Calculated properties

Q: What does PET-OMAD-S (machine-learned potential) give for Cs8Ag3AuBi4 (space group C2/m)?
A: The bulk modulus B_0 is 13 GPa.

Q: What does GGA-PBEsol give for Ta4W5 (space group I4/mmm)?
A: The bulk modulus B_0 is 267 GPa.